Simulation summary

crystal	functional	result
VNi3(112)/Sb(0001) stack	r2SCAN+rVV10	work of separation W_sep 1.90 J/m²; shortest distance across the interface 2.51 Å; contact potential difference 0.88 eV
Th(100)/Mo(100) stack	r2SCAN+rVV10	work of separation W_sep 4.00 J/m²; shortest distance across the interface 2.79 Å; contact potential difference -0.30 eV
SrSe(100)/Sr3Ti2O7(001) stack	r2SCAN+rVV10	work of separation W_sep 0.45 J/m²; shortest distance across the interface 2.50 Å; interfacial dipole 0.59 eV
NdGaO3(100)/GdScO3(100) stack	r2SCAN+rVV10	work of separation W_sep 3.25 J/m²; shortest distance across the interface 1.98 Å; interfacial dipole 0.51 eV